First-principles data

crystal & symmetry & functional & bulk modulus [GPa] & expt. \\
\hline
Rh$_2$Ge$_3$ & No. 12 & r²SCAN & 140 & - \\
NaCdVO$_4$ & No. 63 & r²SCAN & 91 & - \\
C$_8$H$_{10}$K$_2$O$_{10}$ & No. 14 & r²SCAN+rVV10 & 29 & - \\
MnGeBr4 & C2/m & r²SCAN+U+rVV10 & 21 & - \\
Y$_4$NiPt$_3$ & No. 6 & r²SCAN & 102 & - \\
AgSO4 & P-1 & r²SCAN & 31 & - \\
SrNiPtGe$_2$ & No. 119 & r²SCAN & 80 & - \\
MgZr3N & Pmmm & r²SCAN & 102 & - \\
LiLa2OsO6 & P21/c & r²SCAN & 106 & - \\
Y$_8$C$_3$OS$_3$ & No. 166 & r²SCAN & 105 & - \\
Ca$_5$MgIn$_6$ & No. 71 & r²SCAN & 39 & - \\
AlAs & No. 136 & r²SCAN & 69 & AlAs (zincblende, F-43m): bulk modulus 77 GPa \\